Simulation summary

Stillinger-Weber (force field) predicts that Cd3STe3Zn (R3m) has an arithmetic mean of the Voigt and Reuss shear moduli of 22.97 GPa, a VRH-averaged elastic modulus E of 59.55 GPa, a C11 of 82.31 GPa, a C12 of 33.61 GPa, a C13 of 30.56 GPa and a C33 of 83.93 GPa.

AM05 gives a neutral vacant germanium site (site 2 of 3) in Ge5Si7 (P2) (48-atom simulation cell, Ge-rich chemical potentials) (remark: doubtful: it includes the strain energy of another functional's geometry) an E_f of 3.13 eV.

r2SCAN+SOC gives sulfur on the boron site in YRh3B2 (yttrium rhodium boride) (P6/mmm) (1/12 substitution) a substitution energy of 0.01 eV.

LDA predicts that the V-Co-Pt compound VCoPt2 (P4/mmm) (remark: doubtful) has an average DOS within approximately ±0.4 eV of the Fermi level of 1.109 states/eV per atom, a spin polarisation near the Fermi level of 45.04 % and a largest local magnetic moment (spin contribution) of 0.942 μ_B.